Computed values

| Crystal | Symmetry | Case | Functional | Remark | Result |
|---|---|---|---|---|---|
| reaction Ti(CH3)Cp2* → Ti(CH3)(Cp)* + (Cp)* on Si-terminated C54-TiSi2(111) | - | - | rev-vdW-DF2 | this method missed its lab check; a much lower path may exist; DFT didn't follow the whole path | intrinsic activation energy of the surface step, from the adsorbed reactant 1.42 eV |
| In3AlAs4 | P-43m | Ni on Al's site, an ordered alloy | r2SCAN+rVV10 with HSE06 band edges | this method missed its lab check | highest stable charge q 0.00 e; lowest stable net charge -1 e |
| cubic SiC (3C, F-43m) doped with 4.5×10²⁰ cm⁻³ P (0.926% of the C sites) | - | periodic array of neutral dopants, at the undoped r2SCAN lattice, no spin-orbit coupling | TASK on r2SCAN geometries | not checked against measurements | EF − E_CBM 0.312 eV |
| Si–O bond cleavage in Si(OSiH3)3-OH (a cluster model of SiO2) by H2F3⁻ in aqueous solution | - | 3 further explicit waters, etchant at 1 mol/L, associative path | r2SCAN-D4/SMD//B3LYP-D4 | this method missed its lab check | Gibbs energy change ΔG for forming the prereaction complex from the separated reactants at 25 °C 16.2 kJ/mol; Gibbs energy of activation for TS1 measured from the separated reactants (Si-F formation and H transfer, 25 °C) 47.7 kJ/mol; G(adduct intermediate) − G(separated reactants) at 25 °C 20.3 kJ/mol; Gibbs energy at 25 °C of the second transition state, where the silicon–oxygen bond breaks, referenced to infinitely separated reactants 34.0 kJ/mol; Gibbs energy ΔG of the post-reactive complex relative to the reactants at infinite separation (25 °C) -4.6 kJ/mol |
| (323) twin boundary in θ-CuAl2 | - | - | r2SCAN | not checked against measurements; may include another fault beside the boundary | grain boundary energy (γgb) 0.395 J/m^2; interfacial excess volume per unit area -0.02 Å |
| Pca2₁ HfO2 with an uncompensated oxygen-vacancy concentration of 3.12% of the O sublattice | - | (001) film at +2% biaxial strain, Hf32O62 cell, single domain, axis 1 the long one and 3 along the polarization as counted from fluorite | r2SCAN+rVV10 | not checked against measurements | piezoelectric coefficient e33 -2.23 C/m2; piezoelectric coefficient e31 -2.49 C/m2; piezoelectric coefficient e32 -1.67 C/m2; piezoelectric coefficient e15 -0.46 C/m2; piezoelectric coefficient e24 0.48 C/m2 |
| polar Pca2₁ HfO2 containing Al on 6.25% of cation sites together with compensating O-site vacancies on 1.56% of O sites | - | (001) film at -1% biaxial strain, one quasi-random Hf30Al2O63 cell, single domain, axis 1 the long one and 3 along the polarization as counted from fluorite | LDA | not checked against measurements | C11 407 GPa; C22 417 GPa; C33 433 GPa; C23 153 GPa; C13 134 GPa; C12 183 GPa |
| wurtzite AlN with Mg on 16.7% of the cation sites and Hf on 16.7% of the cation sites | - | (0001) film at +2% biaxial strain, one quasi-random Al32Mg8Hf8N48 cell | r2SCAN+rVV10 | - | volumetric mass density 4.713 g/cm3; effective frequency of polar phonons polarized perpendicular to c 589 cm-1; effective frequency of polar phonons polarised along c 465 cm-1 |
| MgO | - | defect pair of hydrogen at an interstitial site and hydrogen at an interstitial site, charge +1, spin 1/2, about D2h symmetry, nucleus: Mg with 6 O at 2.03 to 2.14 Å, 2.03 Å from the atom with the most spin, mean of 4 alike | DD-PBE0 on HSE06 geometries | this charge is never the stable one; the isotropic part lacks core polarization | ²⁵Mg isotropic hyperfine coupling constant -2.06 MHz; axial component b of the ²⁵Mg hyperfine tensor (A∥ = A_iso + 2b) -0.36 MHz |
| InGaZnO4 (amorphous, low density, 4.75 g/cm³) | - | O atom (bonded to 1 In, 1 Ga and 1 Zn at 1.78 to 2.07 Å), defect-free, quenched sample 3 | LAK on r2SCAN geometries | such values missed their lab check; a learned potential made the glass; the sign means little, as η is near 1 | ¹⁷O quadrupolar coupling constant C_Q 4.36 MHz |
| bare Ru(0001) surface | - | bis(cyclopentadienyl)ruthenium adsorbed on a full inhibitor layer of pyridine (bound by pyridine → pyridine*; 2.5 per nm²), less one molecule per cell,, 1.57 nm² cell | r2SCAN+rVV10 | not checked against measurements | molecular adsorption energy, E(surface + molecule) − E(surface) − E(molecule) -0.74 eV |
| the (20-23)[1-210] symmetric tilt grain boundary in hcp Os | - | - | PBEsol | not checked against measurements | work of separation per unit area 5.96 J/m^2 |